{"compound": "rhombohedral Ta4VC5", "space_group": "R-3m, no. 166", "method": "GGA-PBE", "D(E) averaged from about 0.4 eV below to about 0.4 eV above EF [states/eV per atom]": 0.361}
{"compound": "tetragonal ZrNbO4", "space_group": "P-4m2, no. 115", "method": "GGA-PBEsol", "remark": "doubtful", "D(E) averaged from about 0.4 eV below to about 0.4 eV above EF [states/eV per atom]": 0.502}